First-principles data

HSE06@PBE predicts that a two-dimensional crystal of 3R-GaSe (2 layers) has an electron affinity of 3.64 eV. Experimentally, GaSe (phase not stated) has an electron affinity of 3.35 eV.
MACE-MPA-0 (machine-learned potential) predicts that a (001) slab of pseudobrookite MgTi2O5 (15.0 Å film) has a surface energy σ of 1.11 J m⁻².
PBEsol gives ordered Hf0.5Zr2.5N4 (space group #166) (remark: doubtful) a ΔE_f of -1.69 eV/atom.
PBE gives a (10-10) slab of ordered Ga0.5Al0.5 (space group #166) (8.4 Å film) a surface energy σ of 0.59 J m⁻².